With rVV10, we obtain for a freestanding sheet of monoclinic Bi₂ScSbSe₆ [Cm] (2 layers thick) an effective mass of electrons of 0.22 m_e. With r2SCAN meta-GGA, we obtain for Ag2HgSiOSe3 [Cm] an effective mass of electrons of 0.17 m_e. Calculations on tetragonal MoSc₂O₆ [P4₂/mnm] with r2SCAN meta-GGA (remark: doubtful: two programs disagree under PBEsol) yield an effective mass of electrons of 3.41 m_e. Calculations on tetragonal ZnCu₂Br₄ [I4̄2m] with DFT (PBEsol) yield an effective mass of electrons of 0.22 m_e. With HLE17, we obtain for Pd2SnPbF12 [R-3m] an effective mass of electrons of 0.88 m_e. Calculations on triclinic AuK₂I₃Br₂ [P1̄] with r2SCAN meta-GGA (remark: doubtful) yield an effective mass of electrons of 0.13 m_e. With DFT-LDA, we obtain for monoclinic In₂S₅ [C2/m] an effective mass of electrons of 0.28 m_e. With DFT (PBEsol), we obtain for trigonal CaMg₂PBi [P3m1] (remark: doubtful) an effective mass of electrons of 0.36 m_e. With DFT (PBEsol), we obtain for tetragonal K₂RbOCl [P4/mbm] an effective mass of electrons of 0.38 m_e. With M06-SX, we obtain for orthorhombic SnCs₂BrCl₃I₂ [Fmm2] an effective mass of electrons of 0.41 m_e. Calculations on ScTlGeCl6 [P312] with GLLB-SC (remark: doubtful) yield an effective mass of electrons of 4.07 m_e. With r2SCAN meta-GGA, we obtain for triclinic RaI₂Br₂ [P1] an effective mass of electrons of 0.75 m_e. Calculations on monoclinic Cd₃ZnMg₂SeSTe₄ [Cm] with r2SCAN meta-GGA yield an effective mass of electrons of 0.14 m_e. With r2SCAN meta-GGA, we obtain for monoclinic Al₂GaP₂Sb [Cm] (remark: doubtful) an effective mass of electrons of 0.36 m_e. Calculations on Cd4HgSeTe4 [P1] with SCAN yield an effective mass of electrons of 0.05 m_e. With HISS, we obtain for BaOsF6 [R-3] (remark: doubtful) an effective mass of electrons of 8.51 m_e.